When the etch step (*O)2SiF2 + HF(g) → (*O)SiF3 + *OH (HF breaking the Si-O back bond; once the site has reacted with 1 HF) on α-quartz SiO2(10-10) with 7.6 vicinal silanols per nm² (1.31 nm² cell) is calculated with transition-state theory on HSE06-D3(BJ)//r²SCAN+rVV10 (remark: r2SCAN+rVV10 missed its lab check on barriers), the log10(r/s⁻¹) for barrier crossing per vacant site from the gas at 1 Torr and 250 °C is -6.7, the log10(r/s⁻¹) for barrier crossing per vacant site from the gas at 1 Torr and 600 °C is -3.0, the base-10 logarithm of the first-order rate constant in s⁻¹ for reaction of the adsorbed reactant at 25 °C is -14.5, the base-10 logarithm of the first-order rate constant in s⁻¹ for reaction of the adsorbed reactant at 250 °C is -3.0 and the base-10 logarithm of the first-order rate constant in s⁻¹ for reaction of the adsorbed reactant at 600 °C is 3.2.

When electron ionization of gaseous GeF4(OH2) with neutral loss of GeF4 to leave H2O⁺ and 2 free electrons is calculated with CCSD(T)//ωB97X-D3(BJ) (remark: not checked against measurements), the thermodynamic threshold energy at 0 K is 12.79 eV.

We ran harmonic transition-state theory on r²SCAN+rVV10//rev-vdW-DF2 on the surface reaction Ir(CH2CHCHCH2)_ads → Ir(CH2CHCHCH)_ads + H_ads on single-crystal Ir(100) (remark: the same calculation in rev-vdW-DF2 missed its lab check on barriers) and found that its log10 k_fwd (s⁻¹) at 200 °C is 10.3, its log10 k_fwd (s⁻¹) at 300 °C is 10.8, its log10 k_fwd (s⁻¹) at 400 °C is 11.1 and its log10 of the reverse rate coefficient in s⁻¹ per surface site at 300 °C, for unit coverages of the reacting species is 7.7.

We ran binary-encounter-Bethe (BEB) theory on Hartree-Fock orbitals with an ωB97M-V threshold on gaseous CoCp(vtms) (name: (cyclopentadienyl)(vinyltrimethylsilane)cobalt) (remark: not checked against measurements) and found that its maximum total EI cross section is 29.6 Å² and its electron energy at the peak of the ionisation cross section is 78 eV.

When the Si_N-Mg_Si complex in β-trisilicon tetranitride (at the N site with 3 Si neighbors (average distance 1.73 Å), spin moment 1 μB in the 0 charge state and 0 μB in the -1 charge state, with the 0 charge state in a metastable structure) is calculated with HISS (remark: it has rearranged away from the named sites; such values missed their lab check), the vertical PL energy, conduction band electron captured by the defect at q = 0 is 1.55 eV, the vertical photoionisation energy for electron release from charge state -1 is 3.76 eV, the vertical emission energy for radiative hole capture at charge state -1 is 2.87 eV and the vertical photoionization energy for hole emission from charge state 0 is 5.07 eV.

We ran r2SCAN on an In atom (bonded to 4 O; 3.78 Å from the defect) at an O vacancy holding two H (charge 0; as two H on metals; the missing O was bonded to 3 In and 1 Ga; nearest metals In at 1.9 Å, In at 2.1 Å, Ga at 2.4 Å, In at 2.5 Å and In at 3.9 Å) in amorphous In-Ga mixed oxide with a molar In-to-Ga ratio of 1:1 (remark: such values missed their lab check, which had only other elements; a learned potential made the glass) and found that its C_Q(¹¹⁵In) is 387 MHz and its asymmetry parameter η of the electric field gradient tensor is 0.55.

We ran r²SCAN+rVV10 on the band of the antisymmetric N-C stretch of CH3 bonded to N (mixed with the rock of CH3 bonded to N; the lower in wavenumber of 2 such; one mode per cell) at the reacting site after the step Hf(NMe2)4 → Hf(NMe2)3* + NMe2* on Ru(0001) (clean) (A_cell = 1.0 nm²) (remark: not checked against measurements; the product may have lower forms) and found that its integrated IR absorption intensity per cell, polarised along the surface normal is 0.1 km/mol.

We ran r²SCAN molecular dynamics on the recoil ejection of HfCl from the surface of reconstructed clean m-HfO2(001) surface, subsequently with O exchanged for 2 Cl (2.8 per nm²) (HfCl launched outward along the surface normal with 12.06 eV, all its atoms at one velocity, 3 Hf-O and 1 Hf-Cl surface bonds, Hf 2.27 Å below the highest atom, 1.06 nm² cell at 0 K, single run, the outgoing fragment being the kicked atoms with any ligands still hanging on, minus any that broke away) (remark: may be off, as the trajectory didn't conserve energy well) and found that its peak retarding force on the leaving fragment is 7.19 eV/Å and its Δz of the departing fragment at the maximum restoring force is 1.02 Å.

We ran G0W0@ωB97X-D3(BJ)//ωB97X-D3(BJ) on gaseous Mn(EtCp) (name: (ethylcyclopentadienyl)manganese) (remark: not checked against measurements) and found that its electron binding energy of occupied level 19, numbered downward from the highest with degenerate levels taken together is 13.9 eV, its electron binding energy of occupied level 20, numbered downward from the highest with degenerate levels taken together is 14.6 eV, its electron binding energy of occupied level 21, numbered downward from the highest with degenerate levels taken together is 15.4 eV, its electron binding energy of occupied level 22, numbered downward from the highest with degenerate levels taken together is 16.7 eV, its electron binding energy of occupied level 23, numbered downward from the highest with degenerate levels taken together is 17.6 eV and its electron binding energy of occupied level 24, numbered downward from the highest with degenerate levels taken together is 18.0 eV.

When a substrate-free ZrO2 film with a thickness of 2 cation layers, cut parallel to the (010) plane of the polar Pca21 crystal (polar along c, both faces bare) is calculated with one-shot HSE06 on r²SCAN+rVV10 orbitals and geometries (remark: this method missed its lab check; it may have no barrier to the lower form; only metastable; the k-mesh can miss a band edge), the ionisation energy I from bulk Ev (mean of top and bottom faces) is 7.93 eV.

We ran LAK on r²SCAN geometries on an O atom (bonded to 3 In at 2.08 to 2.20 Å) in amorphous In-Zn mixed oxide with a molar In-to-Zn ratio of 5:1 (no defects, quench #7) (remark: such values missed their lab check; a learned potential made the glass) and found that its NQCC C_Q for ¹⁷O is 3.02 MHz.

We ran PBEsol on Si at the coincidence-site interface formed by Ir(111) and wurtzite-type AlN(000-1) with N termination (one impurity atom per 0.77 nm², near-coincidence match of 4:3 surface cells, in-plane rotation 30°, misfit accommodated by straining AlN 1% and 1%) (remark: not checked against measurements; an idealized interface, with no sites tried inside the AlN) and found that its solute segregation energy to the lowest-energy site from a substitutional site in bulk Ir (negative if bound) is -1.19 eV.

When the oxidative addition Rh(CH2CHCH2)(CO)2(g) + HBr(g) → RhH(CH2CHCH2)Br(CO)2(g) is calculated with ωB97X-D3(BJ) (remark: the path may end in a higher isomer of the product), the separation in the product of the bromine and hydrogen atoms whose bond was cleaved is 4.12 Å, the Br-H Mayer BO (cleaved bond, product) is 0.07, the length of the new rhodium–bromine bond in the reaction product is 2.57 Å, the Mayer bond order of the product's new rhodium–bromine bond is 0.80, the length of the new rhodium–hydrogen bond in the reaction product is 1.55 Å and the Mayer bond order of the product's new rhodium–hydrogen bond is 0.83.

We ran HISS on a Si dangling bond (backed by two Si and one Ge, a model of the Pb1 centre) near the interface of SiO2 on pseudomorphic Si0.75Ge0.25(001) with the in-plane lattice constant of Si (1.0 Å into the Si0.75Ge0.25 from interface 1, total charge +1, reaction: Si-F → bare Si + F in a nearby bond) (remark: one path at one site in one model; the bonds that change differ from those named; the products have a lower arrangement; not checked against measurements) and found that its reverse energy barrier is 0.08 eV.

When B diffusion along the Σ3 (112)[1-10] symmetric tilt grain boundary in fcc Rh is calculated with r2SCAN (remark: this method missed its lab check), the segregation energy referenced to the solute's lowest-energy site in bulk Rh (negative values favor segregation) is -1.08 eV.

When oxygen vacancy with 2 incorporated hydrogen atoms near the interface of amorphous La2O3 on amorphous HfO2 (0.5 Å deep in a-HfO2, measured from interface 1) is calculated with TASK (remark: one site in one model; the passivant doesn't stay bonded at the defect; includes a wider rearrangement of the stack; its depth differs with its charge; the same calculation in HSE06 missed its lab check), the defect level (+4/+2) above EV of a-La2O3 is 1.72 eV.

We ran rev-vdW-DF2 on a heterobilayer with WSe2 on top of polar CuBiP2Se6 (2×2 WSe2 on the Cu side of a 1×1 polar layer strained to match, P toward WSe2) (remark: not checked against measurements) and found that its VBM relative to the vacuum level above is -5.327 eV and its conduction band edge with respect to the vacuum level above the slab is -4.368 eV.

We ran HSE06 on the S_N-S_N complex in wurtzite aluminium nitride (charge -1, spin 1/2, about Cs symmetry, nucleus: Al with 3 N at 1.89 to 1.90 Å and 1 S at 2.25 Å, with the most spin) and found that its ²⁷Al CQ is 2.30 MHz, its ηQ is 0.15, its local spin population from Voronoi analysis is 0.299 electrons, its net s-electron spin within the atom's projector augmented-wave sphere is 0.032 electrons, its Np↑ − Np↓ in the atom's PAW sphere is 0.070 electrons and its atomic d spin population ρd (PAW sphere) is 0.024 electrons.

When the reaction Si-O + CH3OH → Si-OCH3 + H-O of one molecule with one Si-O bond in amorphous SiO2 containing one OH for every six silicon atoms (simulated as Si36O75H6) (breaking one 1.63 Å bond, chosen for its low saddle-point energy, between an attacked Si with 4 O ligands and a leaving O linking 2 Si at an angle of 136°) is calculated with r²SCAN on r²SCAN+rVV10 geometries (remark: barely checked against measurements; the glass is a bond-switching model; other bonds change too; probably about 0.2 eV too low, to judge by coupled cluster on molecules), the energy barrier relative to the most stable pre-reaction complex at the bond is 0.65 eV.

We ran r2SCAN on iron interstitial migration in trigonal tungsten hemicarbide (space group P-31m) (remark: not checked against measurements) and found that its migration energy in the (001) plane is 1.50 eV, its Em (3D) is 1.55 eV and its solution energy at the highest saddle point, relative to bulk Fe is 5.09 eV.

When gaseous TaMe2 (name: dimethyltantalum) is calculated with G0W0@ωB97X-D3(BJ)//ωB97X-D3(BJ) (remark: not checked against measurements), the electron binding energy of occupied level 7, numbered downward from the highest with degenerate levels taken together is 14.3 eV and the electron binding energy of occupied level 8, numbered downward from the highest with degenerate levels taken together is 21.8 eV.

When the v_Ga-B_Ga complex in ZB gallium monoarsenide (charge 0, spin 3/2, about Cs symmetry, nucleus: As with 3 Ga at 2.45 to 2.46 Å, 4.33 Å from the atom with the most spin) is calculated with HSE06 (remark: the ground state is unsure; the isotropic part lacks core polarization; in a test radical the isotropic part was over 25% off the all-electron value), the A_iso(⁷⁵As) is 112 MHz and the ⁷⁵As anisotropic HFCC (A∥ − A_iso)/2 is 60.6 MHz.

When an In atom (neighbours O at 2.02, 2.09, 2.10, 2.11 and 2.48 Å; nearest metal Ga at 3.13 Å; 5.6 Å from the defect) at an O vacancy holding one H (charge 0; as H on metal; the missing O was bonded to 1 In, 2 Ga and 1 Zn; nearest metals Ga at 1.9 Å, Zn at 2.1 Å, Ga at 2.5 Å, In at 2.7 Å and Ga at 3.3 Å) in amorphous In-Ga-Zn-O (In:Ga:Zn = 2:3:1) is calculated with r2SCAN (remark: a learned potential made the glass; it may ionize in a larger cell; this form is never the stable one in HSE06), the s-channel spin population in the atom's projector augmented-wave sphere is 0.007 electrons, the np↑ − np↓ within the atomic PAW sphere is 0.003 electrons and the nd↑ − nd↓ in the atom's PAW sphere is 0.001 electrons.

When an O atom (bonded to 1 In, 1 Ga and 1 Zn; 2.58 Å from the defect) at an O vacancy holding one H (charge -1; as H on metal; the missing O was bonded to 1 In and 3 Zn; nearest metals Zn at 1.7 Å, Zn at 1.9 Å, In at 2.0 Å, Zn at 2.1 Å and Zn at 3.3 Å) in amorphous In-Ga-Zn-O (In:Ga:Zn = 3:1:2) is calculated with LAK on r²SCAN geometries (remark: such values missed their lab check; a learned potential made the glass; it may ionize in a larger cell; metals trap two of the electrons, and in HSE06 such forms are almost never as stable as charge +1), the NQCC C_Q for ¹⁷O is 3.83 MHz.